Computed values

When CaZrSi2O7 [C2] is calculated with r2SCAN, the n(Zr 4d) per atom summed over filled states is 1.7, the occupied Zr 4d band centre relative to the VBM is -3.21 eV, the n(Si 3p) per atom summed over filled states is 0.9, the occupied Si 3p band centre relative to the VBM is -3.93 eV, the n(O 2p) per atom summed over filled states is 5.1 and the occupied O 2p band centre relative to the VBM is -2.26 eV.
We ran r2SCAN on Sc$_2$CrMn$_3$ [C2] and found that its n(Sc 3d) per atom summed over filled states is 1.9, its barycentre of the filled part of the Sc 3d band referenced to the Fermi energy is -1.35 eV, its n(Cr 3d) per atom summed over filled states is 5.0, its barycentre of the filled part of the Cr 3d band referenced to the Fermi energy is -2.12 eV, its n(Mn 3d) per atom summed over filled states is 5.6 and its barycentre of the filled part of the Mn 3d band referenced to the Fermi energy is -3.05 eV.
When InGaBi [P2$_1$/m] is calculated with r2SCAN+rVV10, the L* value is 92, the a* coordinate in CIELAB color space is 0.00, the b* is -1 and the chroma (C*$_{ab}$) is 1.
We ran r2SCAN on YbSi$_3$ [I4/mmm] and found that its volume-normalized absorption cross section of a small nanosphere in water (400–700 nm) is 9.7 μm²/μm³ and its volume-normalized absorption cross section of a small nanosphere in water (700–1350 nm) is 3.2 μm²/μm³.
We ran r2SCAN on CuMnGaS$_4$ [P4$_1$22] and found that its average QTAIM atomic volume of Cu is 13.6 Å3, its average QTAIM atomic volume of Mn is 9.2 Å3, its average QTAIM atomic volume of Ga is 10.2 Å3 and its average QTAIM atomic volume of S is 22.1 Å3.
When MgHfIrGa [F$\bar{4}$3m] is calculated with r2SCAN, the Hf 5d PDOS at E$_F$ (states/eV/Hf atom) is 0.76, the Ir 5d PDOS at E$_F$ (states/eV/Ir atom) is 0.49, the Ga 4s PDOS at E$_F$ (states/eV/Ga atom) is 0.061 and the Ga 4p PDOS at E$_F$ (states/eV/Ga atom) is 0.16.
We ran r2SCAN on Hf$_2$TiPdN [P4/mmm] and found that its DOS at the Fermi level (SOC included) is 0.41 per eV per atom.
We ran r2SCAN+rVV10 on CH$_3$NH$_3$InI$_3$ [Pm] and found that its electronic DOS at the Fermi energy is 0.086 per eV per atom.
We ran r2SCAN on LaMgAgSn2 [I-4m2] and found that its worst-axis resistivity scaling figure of merit ρ$_0$ × λ is 26.9 ×10⁻¹⁶ Ω m².
We ran r2SCAN on PdF4 [Fdd2] and found that its average QTAIM atomic volume of Pd is 10.6 Å3 and its average QTAIM atomic volume of F is 13.0 Å3.
We ran r2SCAN on Sc$_3$HfZr$_2$N$_6$ [C2/m] (remark: metallic, and in good metals electrons carry most of the heat) and found that its B/G is 1.35, its compressional wave velocity is 8.30 km/s, its transverse speed of sound is 5.07 km/s, its Debye velocity is 5.60 km/s, its Debye temperature θ$_D$ is 735 K and its amorphous limit of the lattice thermal conductivity is 2.0 W/mK.
We ran r2SCAN on Ru$_3$Ir [Pmmn] and found that its minimum Ru–Ru interatomic distance is 2.65 Å and its shortest Ru–Ir bond length is 2.66 Å.
We ran r2SCAN on BiAlPd2Zr2 [#122] and found that its bandgap pressure coefficient α$_P$ is 8.3 meV/GPa, its calculated band-gap deformation potential dE_g/d ln V is -1.00 eV, its calculated V(∂E$_g$^dir/∂V) is -1.00 eV and its inverse volume compressibility is 120 GPa.
When Zr$_6$CoPd$_2$ [P$\bar{6}$2m] is calculated with r2SCAN, the principal component of the electric field gradient at the cobalt site is 5.81 ×10²¹ V/m², the η of the EFG at Co is 0.00, the absolute value of eQV_zz/h at the cobalt nucleus is 59.0 MHz, the max. NQR freq. (Co) is 12.7 MHz, the principal component of the electric field gradient at the palladium site is 6.30 ×10²¹ V/m² and the η of the EFG at Pd is 0.00.
When K$_2$Ag$_2$SiS$_4$ [Fddd] is calculated with r2SCAN shifted to the HSE06 gap, the refractive index at 589 nm for light polarized along a is 2.25, the refractive index n$_b$ at 589 nm is 2.18 and the refractive index along the c axis at 589 nm is 2.22.
We ran r2SCAN+rVV10 on Y$_2$SnSb [Cmcm] and found that its principal component of the electric field gradient at the tin site is -16.0 ×10²¹ V/m², its η of the EFG at Sn is 0.52, its principal component of the electric field gradient at the antimony site is -4.08 ×10²¹ V/m², its η of the EFG at Sb is 0.01, its absolute value of eQV_zz/h at the antimony nucleus is 53.6 MHz and its max. NQR freq. (Sb) is 16.1 MHz.